First-principles data

r2SCAN run on monoclinic Ag3Zn8 [C2/m] finished: interband ε2 (0.5 eV) = 55, interband ε2 (0.75 eV) = 55, interband ε2 (1 eV) = 55, interband ε2 (1.25 eV) = 40, interband ε2 (1.5 eV) = 30, interband ε2 (2 eV) = 21
r2SCAN+U run on CuMg4O5 [I4/mmm] finished: interband ε2 (0.5 eV) = 0.00, interband ε2 (0.75 eV) = 0.18, interband ε2 (1 eV) = 0.88, interband ε2 (1.25 eV) = 0.93, interband ε2 (1.5 eV) = 1.0, interband ε2 (2 eV) = 0.84
r2SCAN run on cubic Ti3ZnN [Pm-3m] finished: interband ε2 (0.5 eV) = 26, interband ε2 (0.75 eV) = 27, interband ε2 (1 eV) = 20, interband ε2 (1.25 eV) = 18, interband ε2 (1.5 eV) = 25, interband ε2 (2 eV) = 23
r2SCAN run on tetragonal Sr2TaIr4Ge3 [P-4m2] finished: interband ε2 (0.5 eV) = 31, interband ε2 (0.75 eV) = 27, interband ε2 (1 eV) = 22, interband ε2 (1.25 eV) = 22, interband ε2 (1.5 eV) = 24, interband ε2 (2 eV) = 15
r2SCAN+rVV10 run on orthorhombic Y2ScTe [Amm2] finished: interband ε2 (0.5 eV) = 46, interband ε2 (0.75 eV) = 38, interband ε2 (1 eV) = 37, interband ε2 (1.25 eV) = 25, interband ε2 (1.5 eV) = 20, interband ε2 (2 eV) = 17
r2SCAN+rVV10 run on Ca3Au2Sb2 [C2/m] finished: interband ε2 (0.5 eV) = 8.3, interband ε2 (0.75 eV) = 7.9, interband ε2 (1 eV) = 6.8, interband ε2 (1.25 eV) = 9.7, interband ε2 (1.5 eV) = 12, interband ε2 (2 eV) = 10
r2SCAN run on monoclinic Ti6CO3N2 [C2/m] finished: interband ε2 (3 eV) = 4.1, interband ε2 (5 eV) = 3.8
r2SCAN run on orthorhombic YMgNi [Pmma] finished: interband ε2 (0.5 eV) = 102, interband ε2 (0.75 eV) = 61, interband ε2 (1 eV) = 33, interband ε2 (1.25 eV) = 24, interband ε2 (1.5 eV) = 21, interband ε2 (2 eV) = 16
r2SCAN run on BaPd3Ga2 [P6/mmm] finished: interband ε2 (3 eV) = 9.1, interband ε2 (5 eV) = 5.5
r2SCAN run on tetragonal SrYS2 [P4/mmm] finished: interband ε2 (0.5 eV) = 0.45, interband ε2 (0.75 eV) = 0.22, interband ε2 (1 eV) = 0.15, interband ε2 (1.25 eV) = 0.14, interband ε2 (1.5 eV) = 0.57, interband ε2 (2 eV) = 1.0
r2SCAN run on monoclinic Y2IrCu2 [C2/m] finished: interband ε2 (0.5 eV) = 68, interband ε2 (0.75 eV) = 48, interband ε2 (1 eV) = 30, interband ε2 (1.25 eV) = 25, interband ε2 (1.5 eV) = 25, interband ε2 (2 eV) = 18
r2SCAN+rVV10 run on Ca2Y4Sb3N2 [I4/mmm] finished: interband ε2 (3 eV) = 8.1, interband ε2 (5 eV) = 9.8
r2SCAN run on CaCu2In [Pmma] finished: interband ε2 (0.5 eV) = 66, interband ε2 (0.75 eV) = 53, interband ε2 (1 eV) = 41, interband ε2 (1.25 eV) = 21, interband ε2 (1.5 eV) = 14, interband ε2 (2 eV) = 13
r2SCAN+rVV10 run on monoclinic CaSb2 [P2_1/m] finished: interband ε2 (3 eV) = 14, interband ε2 (5 eV) = 7.4
r2SCAN run on tetragonal ErAu2 [I4/mmm] finished: interband ε2 (3 eV) = 11, interband ε2 (5 eV) = 8.5
r2SCAN+rVV10 run on orthorhombic BaZnAl [Cmcm] finished: interband ε2 (3 eV) = 12, interband ε2 (5 eV) = 3.9
r2SCAN+rVV10 run on SnTaS3 [Pnma] finished: interband ε2 (0.5 eV) = 6.6, interband ε2 (0.75 eV) = 4.2, interband ε2 (1 eV) = 2.0, interband ε2 (1.25 eV) = 6.0, interband ε2 (1.5 eV) = 12, interband ε2 (2 eV) = 11
r2SCAN run on orthorhombic ZrIrB4 [Pbam] finished: interband ε2 (0.5 eV) = 74, interband ε2 (0.75 eV) = 55, interband ε2 (1 eV) = 37, interband ε2 (1.25 eV) = 32, interband ε2 (1.5 eV) = 24, interband ε2 (2 eV) = 16
r2SCAN run on tetragonal MgRh2As [P4/mmm] finished: interband ε2 (3 eV) = 12, interband ε2 (5 eV) = 7.1
r2SCAN+rVV10 run on monoclinic La4RhTe2Se [P2/m] finished: interband ε2 (0.5 eV) = 35, interband ε2 (0.75 eV) = 17, interband ε2 (1 eV) = 8.4, interband ε2 (1.25 eV) = 5.6, interband ε2 (1.5 eV) = 6.1, interband ε2 (2 eV) = 6.3
r2SCAN run on tetragonal Ba2RhPd3In4 [P-4m2] finished: interband ε2 (0.5 eV) = 89, interband ε2 (0.75 eV) = 46, interband ε2 (1 eV) = 36, interband ε2 (1.25 eV) = 26, interband ε2 (1.5 eV) = 19, interband ε2 (2 eV) = 11
r2SCAN run on orthorhombic CaRhSn2 [Cmcm] finished: interband ε2 (0.5 eV) = 53, interband ε2 (0.75 eV) = 26, interband ε2 (1 eV) = 22, interband ε2 (1.25 eV) = 21, interband ε2 (1.5 eV) = 16, interband ε2 (2 eV) = 13
r2SCAN run on C14 TiZn2 finished: interband ε2 (3 eV) = 10, interband ε2 (5 eV) = 12
r2SCAN run on monoclinic Sr3Zn2In4 [C2/m] finished: interband ε2 (3 eV) = 11, interband ε2 (5 eV) = 3.8